Calculated properties

[r2SCAN+rVV10] otherwise H-covered Si(110), reaction Cl* + H* → HCl(g) (recombinative desorption) at two bonded surface atoms (Si-Cl and Si-H), 1.25 nm² cell: TS distance between the Cl and H atoms that become bonded = 1.32 Å, transition-state interatomic distance of the Si–H bond broken in the reaction = 2.52 Å, transition-state interatomic distance of the Si–Cl bond broken in the reaction = 2.64 Å, lower bound on the TS imaginary frequency = 71 cm-1
[r2SCAN+rVV10] H/Ge(110) surface, H-covered everywhere but the reaction site, reaction SiH2Cl* → SiH* + HCl(g) (elimination from an adsorbed fragment; the group's Cl leaves with one of its own H atoms) at two bonded surface atoms (Ge-SiH2Cl and Ge-H), surface supercell of 1.36 nm²: TS distance between the Cl and H atoms that become bonded = 1.57 Å, transition-state interatomic distance of the Si–Cl bond broken in the reaction = 2.91 Å, transition-state interatomic distance of the Si–H bond broken in the reaction = 1.68 Å, lower bound on the TS imaginary frequency = 457 cm-1
[r2SCAN+rVV10] H-covered silicon (001) surface with 2×1 periodicity, apart from the reaction site, containing one subsurface As atom just under the reaction site, reaction Cl* + H* → HCl(g) (recombinative desorption) at neighbouring atoms of two dimers in one row (Si-Cl and Si-H), surface supercell of 2.36 nm²: TS distance between the Cl and H atoms that become bonded = 1.42 Å, transition-state interatomic distance of the Si–H bond broken in the reaction = 2.00 Å, transition-state interatomic distance of the Si–Cl bond broken in the reaction = 3.32 Å, lower bound on the TS imaginary frequency = 31 cm-1
[r2SCAN+rVV10] otherwise clean Si(001)-2×1, reaction Cl* + H* → HCl(g) (recombinative desorption) at facing atoms of two dimer rows (Si-Cl and Ge-H), 2.36 nm² cell: TS distance between the Cl and H atoms that become bonded = 1.46 Å, transition-state interatomic distance of the Ge–H bond broken in the reaction = 2.08 Å, transition-state interatomic distance of the Si–Cl bond broken in the reaction = 2.51 Å, lower bound on the TS imaginary frequency = 262 cm-1
[r2SCAN+rVV10] hydrogen-covered AlN(0001), reaction GaCl3(g) + H* → GaCl2* + HCl(g) (exchange with a surface group; the molecule's Cl atom bonds to the surface group's H atom, and the rest of the molecule stays on the surface) at a surface Al atom, 3/4 ML H, 1.00 nm² supercell: TS distance between the Cl and H atoms that become bonded = 1.66 Å, transition-state interatomic distance of the Al–H bond broken in the reaction = 2.05 Å, transition-state interatomic distance of the Ga–Cl bond broken in the reaction = 2.50 Å, lower bound on the TS imaginary frequency = 986 cm-1
[r2SCAN+rVV10] clean Cu(100), etch step HCl(g) → Cl (on 4 Cu) + H (on 2 Cu) (HCl breaking its H-Cl bond), cell area 1.01 nm²: chlorine-hydrogen distance in the transition-state geometry, for the bond that breaks = 1.46 Å, lower bound on the magnitude of the transition-state imaginary frequency = 229 cm-1
[r2SCAN+rVV10] H-covered silicon (001) surface with 2×1 periodicity, apart from the reaction site, containing one subsurface Sn atom just under the reaction site, reaction Cl* + H* → HCl(g) (recombinative desorption) at neighbouring atoms of two dimers in one row (Si-Cl and Si-H), surface supercell of 2.36 nm²: TS distance between the Cl and H atoms that become bonded = 1.37 Å, transition-state interatomic distance of the Si–H bond broken in the reaction = 2.16 Å, transition-state interatomic distance of the Si–Cl bond broken in the reaction = 3.40 Å, lower bound on the TS imaginary frequency = 150 cm-1